Simulation summary

compound & space group & system & method & remark & result \\
\hline
Ni(CH2CHCH2) adsorbed on the Ni(111) surface & - & - & RPBE//rev-vdW-DF2 & the same calculation in rev-vdW-DF2 missed its lab check & formation energy relative to Ni(s), CH4(g) and H2(g) 3.77 eV \\
an isolated pair of neutral Sr and Nb atoms & - & lowest electronic state found, head-on collision, by centre-of-mass energy & scalar-relativistic Hartree-Fock & not checked against measurements & distance of closest approach at 1000 eV 0.649 Å; distance of closest approach at 3000 eV 0.4644 Å \\
surface decomposition of MoF6* to MoF5* + F* on the Si termination of Mo3Si(110) & - & - & r2SCAN+rVV10//rev-vdW-DF2 & this method puts whole depositions too far uphill & reaction energy relative to isolated adsorbed species, without coadsorbate interactions -1.10 eV \\
the reaction CNH2* → NH2* + C* on Al/Sc-terminated Al3Sc(111) & - & - & r2SCAN+rVV10//rev-vdW-DF2 & the same calculation in rev-vdW-DF2 missed its lab check & transition-state energy relative to the adsorbed reactant 1.23 eV \\
α-germanium telluride & R3m & substitutional antimony on the tellurium site, Δμ_i = 0 for all elements, relative to the elemental phases & r2SCAN+rVV10 with HSE06 band edges & not checked against measurements & formation energy (E_F = E_g/2) 0.32 eV; lowest-formation-energy charge state at midgap -1 e \\
amorphous indium gallium zinc oxide with an atomic ratio of In:Ga:Zn = 3:1:1 & - & O atom (bonded to 2 In, 1 Ga and 1 Zn; 2.99 Å from the defect) at an O vacancy holding one H (charge -1; as H on metal; the missing O was bonded to 2 In and 2 Zn; nearest metals Zn at 2.0 Å, In at 2.3 Å, In at 2.4 Å, Ga at 2.5 Å and Zn at 2.6 Å) & r²SCAN & such values missed their lab check; a learned potential made the glass; it may ionize in a larger cell; metals trap two of the electrons, and in HSE06 such forms are almost never as stable as charge +1 & oxygen-17 quadrupolar coupling C_Q -1.79 MHz; asymmetry parameter of the nuclear quadrupole interaction 0.82 \\
one K atom on free-standing monolayer 1T-PtSe2 with one Se vacancy in the upper face & - & where it lands from above, in a periodic sheet of 47 atoms & HSE06+rVV10 on r2SCAN+rVV10 geometries & - & E_HOMO − E_vac (atom side) -4.73 eV; LUMO level, with the atom-side vacuum level as zero -3.93 eV \\
2H-WSe2 (P63/mmc) substitutionally doped with niobium to 6.7×10²⁰ cm⁻³ (4.17% of the tungsten sites) & - & bulk layered host at its undoped r2SCAN+rVV10 lattice constants, regularly spaced neutral dopants, without spin-orbit effects & TASK on r2SCAN+rVV10 geometries & not checked against measurements & folding-corrected band slope dE/dk at the Fermi surface relative to the undoped band's 0.96; unfolded spectral weight at the Fermi wave vector k_F 84 %; Nb band character at E_F 7.0 %; Fermi-surface band character from the original atom on the dopant site, before substitution 3.1 % \\
NH2_ads → NH_ads + H_ads step on the Ru/Si-terminated surface of CsCl-type RuSi(110) & - & - & RPBE//rev-vdW-DF2 & - & transition-state energy relative to the adsorbed reactant 1.22 eV \\
adsorbate-free Si(100) with buckled Si-Si dimers in a p(2×2) arrangement & - & surface Si atom (bonded to H and 3 Si; 0.3 Å below the adsorbate-free surface's top heavy atom) beside reacted HI (split into I (on Si) and H (on Si)), areal coverage of 0.85 per square nanometer & r2SCAN ΔSCF on r2SCAN+rVV10 geometries & its lab check passed, but had no case like this; other products may be lower & Si 2p3/2 core-electron binding energy (CEBE) from the adsorbate-free substrate's vacuum level on a scale anchored to one measured line 104.60 eV; Si 2p3/2 core-level shift with respect to the substrate line 0.36 eV; ΔBE_initial(Si 2p3/2) vs. substrate peak 0.14 eV; ΔBE_final(Si 2p3/2) vs. substrate peak 0.22 eV \\
gas-phase dissociative electron attachment e⁻ + Hf(OMe)4(CO) → Hf(OMe)3(CO)⁻ + OCH3 & - & - & r2SCAN-D4//ωB97X-D3(BJ) & not checked against measurements & thermochemical reaction threshold ΔE(0 K) 3.16 eV \\
clean (110) facet of W & - & methoxo(methyl)bis(methylcyclopentadienyl)hafnium adsorbed on a full inhibitor layer of (dimethylamino)trimethylsilane (bound by SiMe3(NMe2) → SiC5H14N* + ½ H2; 2.0 per nm²), 1.48 nm² periodic slab model & rev-vdW-DF2//r2SCAN+rVV10 & not checked against measurements & molecular ΔE_ads (negative for binding) -0.54 eV \\
Ge(111), H-capped at every top Ge atom, with I in place of 2.4 H per nm² & - & in-plane supercell area: 1.25 nm2 & r2SCAN+rVV10 & this method missed its lab check on level shifts & change in the vacuum level from the unmodified surface, with potentials aligned deep in the slab 0.63 eV \\
a-InGaZnO4 (cooling rate 3 K/ps) & - & O atom (bonded to 1 Ga and 3 Zn; 3.03 Å from the defect) at an O vacancy (charge 0; the missing O was bonded to 2 Ga and 1 Zn; nearest metals Zn at 1.4 Å, Ga at 1.6 Å, Ga at 2.6 Å, Ga at 3.2 Å and Zn at 3.5 Å) & r²SCAN & such values missed their lab check; a learned potential made the glass & oxygen-17 quadrupolar coupling C_Q 2.14 MHz; asymmetry parameter of the nuclear quadrupole interaction 0.82 \\
pristine α-Al2O3(0001) & - & Si atom (in C6H16NSi; bonded to 2 H and N, and to O of the surface) of reacted SiH3(NiPr2) (split into C6H16NSi (on Al and O) and H (on Al)), areal coverage of 0.73 per square nanometer & PBEsol ΔSCF on r2SCAN+rVV10 geometries & not checked against measurements; other products may be lower & Si 2p3/2 binding energy shift relative to Si bonded to 3 H and N in gas-phase SiH3(NiPr2) 0.57 eV \\
silicon carbide (SiC) & P63mc & substitutional O on the C site at the C-core 90° Shockley partial in the basal plane, 4H polytype, Burgers vector 1/3⟨1-100⟩, line along ⟨11-20⟩, glide plane (0001), core structure: glide set, with the double-period reconstruction, one defect per 12.3 Å of line & r²SCAN & - & d_NN(O) at the dislocation core, q = 0 1.74 Å; Löwdin Q(O), core site, charge state 0 -0.73 e; separation between the most favourable binding site and the centre of the dislocation core in charge state 0 0.3 Å; Voronoi excess volume, before segregation, of its most favourable core site at charge 0 -4.7 % \\
gas-phase reaction In(OMe)3 + HF → InF(OMe)2 + MeOH & - & - & ωB97M(2)//PBE0-D3(BJ) & not checked against measurements & molar enthalpy of reaction, Δ_rH_m, at 298 K -35.2 kJ mol⁻¹ \\
a regular Si-Si bond near the interface of SiO2 on Si(001) (model 3) & - & 1.6 Å into the Si from interface 1, total charge 0, reaction: Si-Si + H2 → Si-H + H-Si & HISS & one path at one site in one model; not checked against measurements & reverse activation energy 1.93 eV \\
rutile-phase TiO2 containing 2 Al in place of Ti and 1 vacant O site per 8 formula units & - & most stable of the configurations considered, (001) layer coherent with RuO2, sp. gr. Cm, a ≤ b (ideal rutile axes), single domain at 0 K, cell shape and volume fixed & r2SCAN+rVV10 with PBEsol's Born charges and ε∞ & this method missed its lab check; undoped rutile TiO2 comes out much too soft & large-signal out-of-plane permittivity over ±1 MV/cm 62.8; electric-field-induced polarisation at 1 MV/cm along the stiffer of the two film-normal directions 5.26 μC/cm²; electrostatic energy density stored at 1 MV/cm in the dielectrically stiffer direction along the film normal 2.56 J/cm³ \\
ZnTe & F-43m & coherent twin boundary on (111), a rotation twin, under 2% tensile biaxial strain in the plane, repeated every 35 Å & TASK on r2SCAN geometries & not checked against measurements & computed bandgap of the fault-free crystal 2.390 eV \\
regular O atom near the interface of amorphous Al2O3 on β-Ga2O3(-201) & - & 5.4 Å into the amorphous Al2O3 from interface 2, total charge +1, reaction: O-H → H on another O, sought towards the channel's middle & HISS + transition-state theory with a kT/h prefactor & one path at one site in one model; the reactants have a lower arrangement; not checked against measurements & log10 of the ZPE-corrected forward rate constant in s⁻¹ at 125 °C 5.7; log10 of the ZPE-corrected forward rate constant in s⁻¹ at 400 °C 8.9 \\
Y-doped t-Hf0.5Zr0.5O2 (P42/nmc) with 6.25% cation substitution, 1.56% charge-compensating and 3.12% uncompensated O vacancies per O site & - & unstressed, disorder represented by a single Hf15Zr15Y2O61 quasirandom cell & GGA-PBEsol & not checked against measurements & computed band gap E_g (counting any defect levels) 0.95 eV \\
polar orthorhombic (Pca21) ZrO2 with Ti on 6.25% of the cation sites & - & zero external stress, single Zr30Ti2O64 SQS cell, concerted ferroelectric switching by O migration across the cation layers via Pbcm & r2SCAN+rVV10 & not checked against measurements & energy barrier for polarization reversal 117.3 meV per formula unit; energy of the polarization-reversed state with respect to the starting state, for a fixed dopant arrangement 0.1 meV per formula unit; P_sp (half the switching charge along c) 68.3 μC/cm² \\
amorphous HfO2 with 6.7 OH per nm² & - & (cyclopentadienyl)tris(dimethylamido)hafnium adsorbed on a full inhibitor layer of ethanol (bound by EtOH + OH* → C2H5O* + H2O; 5.9 per nm²), 1.19 nm² cell & transition-state theory on optB88-vdW//r2SCAN+rVV10 & not checked against measurements; one patch of a glass that a learned potential made; with estimated vibrations & Arrhenius desorption activation energy of the intact molecule at 250 °C 0.95 eV; 150 °C rate constant for desorption as the intact molecule, as log10(k/s⁻¹) 7.8; 250 °C rate constant for desorption as the intact molecule, as log10(k/s⁻¹) 10.0; 350 °C rate constant for desorption as the intact molecule, as log10(k/s⁻¹) 11.4 \\
a-Ta2O5 with an OH site density of 4.7 sites/nm² & - & reaction [C5H7O2]* + Ru(tmm)(CO)3 → [C5H7O2]Ru(tmm)(CO)2* + CO (Ru(tmm)(CO)3 = tricarbonyl(trimethylenemethane)ruthenium) at a full inhibitor layer of acetylacetone (enol) (bound by Hacac + OH* → C5H7O2* + H2O; 3.1 per nm²), surface cell area 1.27 nm², p = 10 Pa & transition-state theory on rev-vdW-DF2//r2SCAN+rVV10 & not checked against measurements; an unconfirmed saddle; one patch of a glass that a learned potential made; the slab has a lower form; with estimated vibrations & log10 k_fwd (k_fwd in s⁻¹, adsorbed reactant) at 250 °C -7.9 \\
amorphous In-Ga-Zn oxide (In:Ga:Zn = 1:1:4) & - & O atom (bonded to 4 Zn; 2.58 Å from the defect) at an O vacancy (charge +2; the missing O was bonded to 1 In and 3 Zn; nearest metals In at 2.0 Å, Zn at 2.4 Å, Zn at 2.4 Å, Zn at 2.5 Å and Zn at 3.1 Å) & r²SCAN & such values missed their lab check; a learned potential made the glass; the sign means little, as η is near 1 & oxygen-17 quadrupolar coupling C_Q -2.70 MHz; asymmetry parameter of the nuclear quadrupole interaction 0.95 \\
an isolated pair of neutral Cd and La atoms & - & lowest electronic state found, relative to the separate atoms & scalar-relativistic Hartree-Fock & not checked against measurements & energy relative to the separated atoms at R = 2.4 Å 2.552 eV; energy relative to the separated atoms at R = 2.6 Å 1.310 eV; energy relative to the separated atoms at R = 2.8 Å 0.646 eV; energy relative to the separated atoms at R = 3 Å 0.318 eV \\
Lu5In3 & P63/mcm & r2SCAN structure & r2SCAN + Boltzmann transport with a constant mean free path & not checked against measurements; a lower, magnetic state may exist & transverse orbital magnetoresistance ratio averaged over three axes for field times mean free path of 100 T nm 4.0 %; transverse orbital magnetoresistance ratio averaged over three axes for field times mean free path of 1000 T nm 98 %; relative resistivity change from orbital motion in a longitudinal magnetic field, averaged over three axes at Bℓ = 100 T nm 1.8 %; relative resistivity change from orbital motion in a longitudinal magnetic field, averaged over three axes at Bℓ = 1000 T nm 28 % \\
bare TiN (100) substrate & - & - & r2SCAN on r2SCAN+rVV10 geometries & - & workfunction 2.71 eV \\
hydroxylated (101) face of α-cristobalite SiO2 with 4.9 OH nm⁻² present as single silanols & - & band of the O-H stretch of weakly hydrogen-bonded OH bonded to Si (one mode per cell) at the reacting site before the step O-H* + Si(nPr)Cl3 → O-SiCl3* + C3H8, slab model with a cell area of 1.6 nm² & r2SCAN+rVV10 & not checked against measurements & infrared intensity per cell for polarization perpendicular to the surface 18 km/mol \\
PtAl intermetallic & P213 & free-standing [110] nanowire (d = 1.2 nm), 54 atoms/cell, cell formula Al27Pt27, 300 K, I ∥ wire axis & RPBE on rescaled r2SCAN geometries & not checked against measurements & G_ball 3.34 G₀; ballistic conductance per unit area 0.222 ×10¹⁵ S/m²; ballistic conductance per unit area relative to bulk 0.981; σ/σ_bulk in the constant relaxation time approximation with τ = τ_bulk 0.370 \\
gas-phase reaction of TiF4 with CH3CH(CH3)OH to form Ti(CH3CH(CH3)O)F3 by proton transfer and HF elimination & - & - & transition-state theory with Eckart tunneling on ωB97M-V//ωB97X-D3(BJ) & this method missed its lab check on rates & log10 of the per-collision reaction probability at 100 °C in the high-pressure limit -7.4; log10 of the per-collision reaction probability at 200 °C in the high-pressure limit -7.0; log10 of the per-collision reaction probability at 300 °C in the high-pressure limit -6.8; log10 of the per-collision reaction probability at 400 °C in the high-pressure limit -6.6 \\